DFT results

* ScCo (Pm-3m), (110) surface, 13.0 Å film: TASK net magnetic moment μ 0.10 Bohr magnetons per atom
* Rb2ScAgF6 (R-3): HSE06 hybrid DFT atomic volume 17.6 A^3/atom
* Cu2HgSiTe3S (Cm): M08-HX calculated energy gap 3.31 eV
* (100)-oriented BaMg2PtAu surface (I4mm), 6.6 Å thin film: r2SCAN+D3(BJ) γ_surf 1.04 J/m²